1. bare Ru(0001), reaction Hf(NMe2)4 → C8H23HfN4* + H* (by C-H scission; Hf(NMe2)4 = tetrakis(dimethylamido)hafnium) at a full inhibitor layer of 1,3-dimethylimidazol-2-ylidene (bound by IMe → C5H7N2* + ½ H2; 3.8 per nm²), 1.57 nm² cell: r²SCAN+rVV10 Bader net atomic charge of the reacting Ru at the saddle point 0.01 e, Bader net atomic charge of the reacting C at the saddle point 0.45 e, Bader net atomic charge of the reacting H at the saddle point -0.17 e